First-principles data

When CaPdAgZn (R3m) is calculated with DFT-r2SCAN, the density of states within about 0.2 eV of the Fermi energy is 0.357 states/eV per atom and the Fermi-surface average of vF is 8.787 10⁵ m/s. We ran DFT-r2SCAN on a (100)-oriented CuNiPtTa surface (I-4m2) (7.5 Å film) and found that its density of states within about 0.2 eV of the Fermi energy is 0.685 states/eV per atom.